HISS predicts that an indium-for-gallium substitution (In_Ga) in GaSc3O (space group #194) (substituted fraction x = 1/6) has a DOS within ~0.4 eV of EF of 0.635 states/eV per atom. optPBE-vdW predicts that WMoRb2Cl12 (space group #166) has a DOS within ~0.4 eV of EF of 0.536 states/eV per atom, a DOS spin polarization near EF of 70.82 % and a max. atomic spin moment ms of 1.107 Bohr magnetons. r2SCAN+rVV10 gives Bi substituting for Sn in VSnO2 (space group R-3m) (1 in 7) (remark: doubtful: the run may have ended in a false, metastable or unconverged electronic or spin state) a DOS within ~0.4 eV of EF of 0.445 states/eV per atom, a DOS spin polarization near EF of 73.07 %, a total magnetic moment per cell of 13.73 Bohr magnetons and a max. atomic spin moment ms of 1.676 Bohr magnetons. GGA-PBEsol gives an antimony-for-germanium substitution (Sb_Ge) in Co7Zr4Ge6 (space group #229) (substituted fraction x = 1/12) a DOS within ~0.4 eV of EF of 0.602 states/eV per atom.